Calculated properties

Calculations on the (110) surface plane of CsCl-type iron monosilicide (9.7-Å-thick slab) with HISS (remark: doubtful: it includes the strain energy of another functional's geometry) yield a surface energy per unit area of 2.40 J/m2. Calculations on a sheet of Sn<sub>2</sub>SSe<sub>3</sub> in P2/m (2 monolayers) with rev-vdW-DF2 yield an ionization potential of 6.18 eV.